First-principles data

RuO2 (Pa-3), (001) surface, 7.2 Å film by GGA-PBEsol => density of electronic states g(E) within roughly 0.2 eV on either side of the Fermi level 0.522 states/eV per atom
fcc Ru by GGA-PBEsol => unit cell dimension a 3.769 Å, ρ$_{calc}$ 12.54 g cm⁻³, mean nearest-neighbour (NN) spacing 2.665 Å, avg. distance from Ru to its 12 NNs 2.665 Å; vs expt.: Ru (hcp, P63/mmc): density 12.2 g/cm³ (293 K)
Cu2S (P43212), (001) surface, 5.2 Å film by HSE => ionization potential 5.3 eV
trigonal Li$_2$PbMgP$_2$O$_8$ (P$\bar{3}$) by HSE06@PBE => calculated largest spacing between adjacent energy levels near the Fermi level 6.478 eV, calculated E$_{gap}$ (HOMO-LUMO) 6.478 eV